Crystal	Symmetry	Case	Functional	Remark	Result
diamond cubic Si	Fd-3m	Bi on Si's site next to interstitial Si, in its lowest form at each charge	DD-r2SCAN	-	lowest principal value of the elastic dipole tensor for q = +1, EF = E_VBM (positive = expansive) 12.8 eV; elastic dipole tensor, middle principal component, q = +1, EF at VBM, positive if the defect expands the lattice 15.4 eV; maximum principal elastic dipole, charge +1, EF − E_VBM = 0 (positive for expansion) 19.5 eV
monoclinic hafnium(IV) oxide	-	complex of niobium on the hafnium site and carbon on the oxygen site, most stable geometry for each charge state	HSE06	the supercell may bias an open shell's anisotropy; not checked against measurements	lowest principal value of the elastic dipole tensor for q = +2, EF = E_VBM (positive = expansive) -3.1 eV; elastic dipole tensor, middle principal component, q = +2, EF at VBM, positive if the defect expands the lattice 2.2 eV; maximum principal elastic dipole, charge +2, EF − E_VBM = 0 (positive for expansion) 5.6 eV
cubic Y2O3	Ia-3	Hf on Y's site next to a vacancy of O, in its lowest form at each charge	HSE06	the supercell may bias an open shell's anisotropy; not checked against measurements	minimum principal component of the elastic dipole tensor for q = 0 (positive = expansive) -6.6 eV; intermediate principal elastic dipole component, charge 0 (sign convention: positive = expansive) -4.2 eV; largest eigenvalue of the defect force-dipole tensor at charge 0 (positive when the defect expands the lattice) -2.1 eV
alpha-aluminum(III) oxide	R-3c	complex of hafnium on the aluminum site and chlorine on the oxygen site, most stable geometry for each charge state	r²SCAN	the supercell may bias an open shell's anisotropy; not checked against measurements	lowest principal value of the elastic dipole tensor for q = +1, EF = E_VBM (positive = expansive) 27.4 eV; elastic dipole tensor, middle principal component, q = +1, EF at VBM, positive if the defect expands the lattice 36.3 eV; maximum principal elastic dipole, charge +1, EF − E_VBM = 0 (positive for expansion) 41.9 eV
low quartz (silicon(IV) oxide)	-	complex of sodium in an interstitial position and sulfur on the oxygen site, most stable geometry for each charge state	DD-r2SCAN	the supercell may bias an open shell's anisotropy; not checked against measurements	minimum principal component of the elastic dipole tensor for q = 0 (positive = expansive) 2.3 eV; intermediate principal elastic dipole component, charge 0 (sign convention: positive = expansive) 10.5 eV; largest eigenvalue of the defect force-dipole tensor at charge 0 (positive when the defect expands the lattice) 15.2 eV
4H-carborundum	-	complex of phosphorus on the carbon site and chlorine on the carbon site, most stable geometry for each charge state	HSE06	not checked against measurements	minimum principal component of the elastic dipole tensor for q = 0 (positive = expansive) 34.3 eV; intermediate principal elastic dipole component, charge 0 (sign convention: positive = expansive) 34.9 eV; largest eigenvalue of the defect force-dipole tensor at charge 0 (positive when the defect expands the lattice) 43.4 eV
rutile tin(IV) oxide	-	palladium on the tin site, most stable geometry for each charge state	r²SCAN	the supercell may bias an open shell's anisotropy; not checked against measurements	lowest principal value of the elastic dipole tensor for q = -1, EF = E_VBM (positive = expansive) -1.3 eV; elastic dipole tensor, middle principal component, q = -1, EF at VBM, positive if the defect expands the lattice -1.0 eV; maximum principal elastic dipole, charge -1, EF − E_VBM = 0 (positive for expansion) 5.4 eV
MgO (magnesium monoxide)	-	rhodium on the magnesium site, most stable geometry for each charge state	HSE06	the supercell may bias an open shell's anisotropy; not checked against measurements	minimum principal component of the elastic dipole tensor for q = 0 (positive = expansive) 1.3 eV; intermediate principal elastic dipole component, charge 0 (sign convention: positive = expansive) 1.3 eV; largest eigenvalue of the defect force-dipole tensor at charge 0 (positive when the defect expands the lattice) 8.9 eV